Computed values

Crystal & Space group & System & Theory & Net magnetic moment [μB/atom] & experimental value \\
\hline
NiCo5Pd2 & P3m1 & +3% biaxial strain parallel to (0001), zero out-of-plane strain & DFT (PBE) & 1.21 & - \\
Mn2InGaO5 & P63/mmc & - & PBE+U & 0.00 & - \\
NaCl-type neodymium monosulfide & - & -2% equibiaxial strain in (001) & DFT (PBEsol) & 1.81 & - \\
WReSe4 & P-6m2 & - & rev-vdW-DF2 & 0.07 & - \\
Mn3GaN & Pm-3m & spins ferromagnetic & DFT (PBE) & 0.57 & - \\
CuIn2SnO6 & P-6m2 & at 20 GPa & r2SCAN+rVV10 & 0.12 & - \\
Heusler Co2MnGa & - & - & r2SCAN meta-GGA & 1.09 & saturation moment per atom = 1.01 μB (L21, spontaneous magnetisation at 4.2 or 5 K) \\
SrCo6As4 & P-6m2 & - & DFT (PBE) & 0.04 & - \\
Ni2Hg3Ge & Fd-3m & - & DFT (PBE) & 0.00 & - \\
SrLaFe2O5 & Pmc21 & - & PBE+U & 0.11 & - \\
gadolinium aluminate & R-3c & - & HSE06 hybrid DFT & 1.40 & - \\
Ba2NiMoSe6 & Fm-3m & - & AM05 & 0.07 & - \\